Computed values

We ran GGA-PBEsol on a V(Ti)[0] center (site 1 of 3) in ordered Hf0.5Ti0.5N (C2, monoclinic) (36-atom host supercell) and found that its near-Fermi-level density of states (DOS, window half-width ≈ 0.4 eV) is 0.353 states/eV per atom. We ran GGA-PBEsol on Sn substituting for Sb in AuSb2 (Pa-3) (6.25% Sn) and found that its near-Fermi-level density of states (DOS, window half-width ≈ 0.4 eV) is 0.401 states/eV per atom. We ran SCAN on a V(Nb)[0] center in AlB2-type niobium diboride (24-atom host supercell) and found that its near-Fermi-level density of states (DOS, window half-width ≈ 0.4 eV) is 0.244 states/eV per atom. When Os (P63/mmc) is calculated with optB88-vdW, the near-Fermi-level density of states (DOS, window half-width ≈ 0.4 eV) is 0.613 states/eV per atom.